DFT results

## In2GaAl3As6 [P31m], neutral H interstitial, 36-atom cell, from the pure elements
PBEsol results
remark: doubtful
formation energy: 1.6 eV

## ScHfZn2 [P4/mmm, tetragonal], neutral Zn-on-Hf antisite defect, supercell size: 32 atoms, reference: pure elements
optPBE-vdW results
remark: doubtful: it includes the strain energy of another functional's geometry
formation energy: 0.4 eV